DFT results

Task: estimate the r2SCAN result for an O atom (bonded to 2 In and 2 Ga; 2.35 Å from the defect) at interstitial H (charge -1; as H on metal; nearest metals Ga at 1.7 Å, In at 1.8 Å, Zn at 2.7 Å, In at 3.2 Å and In at 3.3 Å) in amorphous In-Ga-Zn oxide (In:Ga:Zn = 3:1:1) (remark: such values missed their lab check; a learned potential made the glass; usually not the lowest form at this charge).
Answer: ¹⁷O quadrupolar coupling constant C_Q 2.27 MHz and asymmetry parameter of the nuclear quadrupole interaction 0.65

Task: estimate the HSE06 on r²SCAN geometries result for an O atom (bonded to 3 Ga at 1.85 to 1.91 Å) in amorphous oxide of In and Ga in the atomic ratio 1:5 (defect-free, quenched sample 1) (remark: such values missed their lab check; a learned potential made the glass).
Answer: ¹⁷O quadrupolar coupling constant C_Q 5.74 MHz

Q: What does optB88-vdW//r²SCAN+rVV10 give for the reaction [C4H12NSi]* + Ru(chd)(CO)3 → [C4H12NSi]Ru(chd)(CO)2* + CO (Ru(chd)(CO)3 = tricarbonyl(1,3-cyclohexadiene)ruthenium) at a full inhibitor layer of bis(dimethylamino)dimethylsilane (bound by SiMe2(NMe2)2 + H* → SiC4H12N* + C2H7N; 0.7 per nm²) on methylated amorphous SiO2 (a model of SiOCH), with 2.8 Si-CH3 and 1.4 OH per nm² (1.45 nm² cell) (remark: not checked against measurements; one patch of a glass that a learned potential made; the slab may have a lower form)?
A: The E(adsorbed products) − E(separated reactants) is 0.46 eV and the net reaction energy with reactants and products at infinite separation is 0.64 eV.

Q: What does PBE0-D3(BJ) on r²SCAN+rVV10 geometries give for one H2O molecule in amorphous Si2N2O (at one cell's lowest site, centred 2.37 Å from the nearest atom of the undisturbed glass, closest contact H to O 1.72 Å) (remark: not checked against measurements; a learned potential made the glass; for the intact gas, which may also react with the glass)?
A: The E_sol (vs. free gas, < 0 if bound) is -0.68 eV.

Task: estimate the harmonic transition-state theory on rev-vdW-DF2 result for dissociation of adsorbed CCCC into 2 adsorbed C2 on the Si-terminated CoSi₂(111) surface (remark: this method missed its lab check on barriers; the surface itself rearranges).
Answer: log10(k_f/s⁻¹) at 200 °C 6.4, log10(k_f/s⁻¹) at 300 °C 7.7, log10(k_f/s⁻¹) at 400 °C 8.6 and log10 of the reverse reaction rate per site in s⁻¹ at unit coverages and 300 °C 9.5

Q: What does ωB97X-D3(BJ) give for gaseous Si(OH)(OEt)3⁺ (doublet, cation of: triethoxy(hydroxy)silane)?
A: The zero-point energy correction is 6.203 eV.

Q: What does ωB97M-V/SMD//B3LYP-D4 give for the aqueous cleavage of the Y-O bond of Y(OH)F(H2O)-OY(OH)2(H2O) (a cluster model of Y2O3) by HF with H3O⁺ (3 further explicit waters, etchant at 1 mol/L, its parts already together, a path on which the metal first binds the new group) (remark: this method missed its lab check; includes the metal's uptake of water; the metal may hold too few waters; forms with a further bridge, which can be much lower, were left out)?
A: The ΔG of the reactant complex vs. separated reactants (25 °C) is -181.3 kJ/mol, the Gibbs free energy of the first transition state (Y-F bond formation) relative to the separated reactants at 25 °C is -176.8 kJ/mol, the Gibbs free energy of the intermediate (bond intact, new non-water ligand on the metal) relative to the separated reactants at 25 °C is -234.2 kJ/mol and the G(product complex) − G(separated reactants) at 25 °C is -181.1 kJ/mol.

Task: estimate the r2SCAN result for a Ga atom (bonded to 5 O; 3.34 Å from the defect) at an O vacancy holding one H (charge +1; as H on metal; the missing O was bonded to 1 In and 2 Ga; nearest metals Ga at 1.9 Å, In at 2.5 Å, Ga at 2.9 Å, Ga at 2.9 Å and Ga at 3.3 Å) in amorphous In-Ga-Zn oxide (In:Ga:Zn = 1:4:1) (remark: not checked against measurements; a learned potential made the glass; without the cell's charged background, about 0.2 eV higher per unit of positive charge; with the core hole its sign may differ).
Answer: initial-state chemical shift of the Ga 1s binding energy from its mean in the defect-free film -0.18 eV and initial-state Ga 1s core-level shift (CLS) from the same atom's binding energy in the pristine structure 0.24 eV

Task: estimate the TASK on r²SCAN geometries result for β-Ga₂O₃ (space group C2/m) doped with 3.2×10²¹ cm⁻³ La (8.33% substitution on the Ga sublattice) (periodic array of neutral dopants, site beside 6 O, at the undoped r2SCAN lattice, no spin-orbit coupling) (remark: not checked against measurements).
Answer: doped-to-undoped conduction band velocity ratio at the filling level for one electron per dopant, corrected for supercell band folding 0.99, spectral weight of the unfolded conduction band at the level corresponding to one electron per dopant 80 %, La-projected weight of the conduction band at the E_F expected for one electron per dopant 2.1 % and fraction of the conduction band on the replaced host atom prior to doping, at the filling level for one electron per dopant 4.1 %

Task: estimate the PBEsol result for YPd₂O₄ (I4₁/a, no. 88) (r2SCAN structure).
Answer: mean Fermi velocity v_F 3.31 ×10⁵ m/s

Q: What does HSE06 on r²SCAN geometries give for a Ga atom (bonded to 5 O; 3.19 Å from the defect) at interstitial H (charge +1; as a hydroxyl; nearest metals Ga at 2.5 Å, Ga at 2.6 Å, Ga at 2.6 Å, Ga at 3.2 Å and Ga at 3.3 Å) in amorphous Ga2O3 (remark: such values missed their lab check; a learned potential made the glass)?
A: The ⁷¹Ga C_Q is -13.5 MHz.

Task: estimate the PBEsol result for LaRhGe₂ (Cmcm, no. 63) (r2SCAN structure, axes c < a < b).
Answer: mean Fermi velocity v_F 5.93 ×10⁵ m/s